Calculations on BVO<sub>4</sub> in I-4 with GGA-PBEsol yield a static k value of 7.3.

With GGA-PBEsol, we obtain for ordered ZnS<sub>0.5</sub>Se<sub>0.5</sub> in P-4m2 a static k value of 9.7.

With GGA-PBEsol, we obtain for PbZrBa<sub>2</sub>O<sub>6</sub> in Fm-3m (-2% isotropic strain within the (111) plane) a static k value of 44.0.

Calculations on ordered Mg<sub>0.5</sub>Zn<sub>0.5</sub>O in Pmma (+1% isotropic strain within the (100) plane) with PBE+D3(BJ) yield a static k value of 10.6.

With GGA-PBE, we obtain for zinc-blende BeO (+0.8% isotropic strain within the (111) plane) a static k value of 7.4. In the lab, unstrained BeO (P63mc) shows a static permittivity of 6.7 (ceramic).

Calculations on HfZr2TiO8 in P-42m with GGA-PBE yield a static k value of 32.5.

With GGA-PBEsol, we obtain for SnHfO<sub>4</sub> in P-42<sub>1</sub>m a static k value of 18.2.

With PBE+D3(BJ), we obtain for ordered Zr<sub>0.5</sub>Ti<sub>0.5</sub>Cl<sub>4</sub> in P2 a static k value of 6.6.